Simulation summary

formula  theory  remark  rate per path of descending the step by exchange (25 °C) [s⁻¹]  rate per path of descending the step by exchange (100 °C) [s⁻¹]  rate per path of descending the step by exchange (250 °C) [s⁻¹]  rate per path of descending the step by exchange (400 °C) [s⁻¹]
a single Bi adatom at a close-packed step of Pt(100)  transition-state theory on RPBE with r2SCAN+rVV10's prefactor  the same calculation in r2SCAN+rVV10 missed its lab check on barriers; the prefactor is assumed, and may be tenfold off  1.8e-09  3e-05  1.9  900
a single Zr adatom at an A step (with a square microfacet) of Hf(0001)  transition-state theory on r2SCAN+rVV10 with PBEsol's prefactor  this method missed its lab check on barriers; the slab's magnetism may be an artefact; the prefactor is assumed, and may be tenfold off  9.5  2000  860000  2.5e+07
a single Al adatom at a B step (with a triangular microfacet), with Ti in every second site of its edge, of Al(111)  transition-state theory on PBEsol  the same calculation in r2SCAN+rVV10 missed its lab check on barriers; the added element's arrangement is assumed; the prefactor is assumed, and may be tenfold off; only a scale, as the barrier is under 3 kT  2.9e+12  2.9e+12  2.9e+12  2.9e+12
Pt/Rh(111) (single adatom, B step, triangular microfacet)  transition-state theory on PBEsol  the same calculation in r2SCAN+rVV10 missed its lab check on barriers; the prefactor is assumed, and may be tenfold off  30000  1.1e+06  6.2e+07  5.9e+08